Crystal	Space group	Functional	Remark	Magnetic moment [Bohr magnetons per atom]
tetragonal Ga2Zr2Mg	#127	r2SCAN	-	0.00
orthorhombic Fe13Mn3	#38	r2SCAN	-	2.29
tetragonal TaGdNaKO5	#129	r2SCAN	the magnetic order is undecided	0.78
Tm13In2	P-1	r²SCAN+rVV10	4f moments left out; the magnetic order is undecided	0.00
tetragonal GaNi14Si	#123	r2SCAN	-	0.50
Y3Mg2Ru	P4/mmm	optB86b-vdW	-	0.00
Nb4CN3	R-3m	r2SCAN	-	0.00
Mg2ZnTe3	Imm2	r²SCAN+rVV10	-	0.00
cubic iron aluminate (FeAl2O4)	#227	r2SCAN	-	0.00
BiSc3Te2	Immm	r²SCAN+rVV10	-	0.00
Mg3BiSb	P3m1	r²SCAN+rVV10	-	0.00
orthorhombic Nb2CaO4	#57	PBE0	-	0.00
trigonal Nb7Ba8O24	#156	r2SCAN	the magnetic order is undecided	0.01
ScNi2Si3	I4/mmm	PBEsol	-	0.00
tetragonal Pt2Fe	#139	r²SCAN+rVV10	-	1.30
cubic Mn4Cu3BiO12	#204	r2SCAN	-	0.50
VSe2	P-6m2	r²SCAN+rVV10	the magnetic order is undecided	0.00
trigonal LuLa2Se3	#164	r2SCAN	-	0.00
orthorhombic SnGa3Sr2	#69	r2SCAN	-	0.00
Al4Sb3P	I-42m	r²SCAN+rVV10	-	0.00
Ca4TeS3	Pm-3m	HSE06	-	0.00
cubic CaBa2TeO6	#225	r²SCANh	-	0.00
Bi3SbO7	P-1	r2SCAN	-	0.00
ScBr2Cl	C2/m	HSE06+D3	-	0.00